We ran DFT-LDA on rhombohedral Zr₂Ti₂C₃N (11-20) (space group R-3m, No. 166) (film thickness 6.3 Å) (remark: doubtful) and found that its workfunction is 3.12 eV.
We ran HISS on a thin film exposing the (110) face of MgTaPt₂ (about 12 Å thick, with cadmium in place of the outermost magnesium) and found that its workfunction is 4.72 eV.
When a (100) film of SnAs (about 8 Å thick) is calculated with r2SCAN meta-GGA, the workfunction is 4.62 eV.
When rhombohedral LaPtPdIn (11-20) (space group R3m, No. 160) (film thickness 4.6 Å) is calculated with HSE06 hybrid DFT, the workfunction is 3.77 eV.
When the (11-20) surface of Ti4SnBiN2 (space group P-6m2) (4.8 Å film) is calculated with GGA-PBEsol, the workfunction is 3.75 eV.
We ran r2SCAN+rVV10 on tetragonal Ti₃NbRu₄ (110) (space group P4/mmm, No. 123) (film thickness 4.3 Å) and found that its workfunction is 4.43 eV.
When tetragonal Y₃ScAl₄ (110) (space group P4/mmm, No. 123) (film thickness 4.9 Å) is calculated with r2SCAN+D3(BJ)-ATM, the workfunction is 3.09 eV.
When tetragonal Pt₅Ag (110) (space group P4/mmm, No. 123) (film thickness 3.9 Å) is calculated with MS-PBEl, the workfunction is 5.49 eV.
When the (001) surface of CrGe2 (space group Pnma) (8.2 Å film) is calculated with GGA-PBEsol, the workfunction is 4.02 eV.
We ran GGA-PBEsol on cubic YScAgCu (110) (space group F-43m, No. 216) (film thickness 9.7 Å) and found that its workfunction is 3.38 eV.
When tetragonal VPtGa (110) (space group I4mm, No. 107) (film thickness 7.8 Å) is calculated with GGA-PBEsol, the workfunction is 4.54 eV.
We ran r2SCAN meta-GGA on hexagonal YScPd (10-10) (space group P-62m, No. 189) (film thickness 12.2 Å) and found that its workfunction is 2.81 eV.
We ran r2SCAN+D3(BJ)-ATM on orthorhombic Zr₂O (110) (space group Pnnm, No. 58) (film thickness 11.4 Å) and found that its workfunction is 3.34 eV.
We ran HSE06 hybrid DFT on cubic Sc₆Si₂C (111) (space group Fm-3m, No. 225) (film thickness 5.0 Å) and found that its workfunction is 3.90 eV.
When the (010) surface of Nb3B4 (space group Immm) (8.2 Å film) is calculated with r2SCAN meta-GGA, the workfunction is 4.40 eV. Experiment gives Nb3B4 (Immm) a work function of 3.89 eV (298 K).
When tetragonal Nb₃Si₂ (101) (space group P4/mbm, No. 127) (film thickness 7.7 Å) is calculated with HSE06 hybrid DFT, the workfunction is 3.78 eV.
We ran DFT-LDA on a nanosheet of rhombohedral Zr₃TaS₈ (space group R-3m, No. 166) (3 ML) and found that its workfunction is 5.58 eV.
We ran r2SCAN meta-GGA on cubic Ti₆CSb₂ (101) (space group Fm-3m, No. 225) (film thickness 14.3 Å) (remark: doubtful) and found that its workfunction is 4.02 eV.
When cubic HfTiMoNi (110) (space group F-43m, No. 216) (film thickness 6.6 Å) is calculated with GGA-PBEsol, the workfunction is 4.41 eV.
We ran DFT-LDA on cubic NiSbTe (001) (space group P2₁3, No. 198) (film thickness 9.4 Å) and found that its workfunction is 4.70 eV.
We ran GGA-PBEsol on a thin film exposing the (100) face of CaZn₂GaAl (thickness ≈ 10 Å, indexed as {100} in the underlying tetragonal cell, Cd substituted for the outermost Al) and found that its workfunction is 3.93 eV.
When tetragonal BaMg₂AgSi (100) (space group I4mm, No. 107) (film thickness 6.8 Å) is calculated with vdW-DF2, the workfunction is 3.71 eV.
When tetragonal Ca₅Mg₄Y (110) (space group P4/mmm, No. 123) (film thickness 5.5 Å) is calculated with GGA-PBEsol, the workfunction is 2.85 eV.
We ran vdW-DF on tetragonal LaScTiIr₂ (100) (space group I-4m2, No. 119) (film thickness 8.5 Å) and found that its workfunction is 2.70 eV.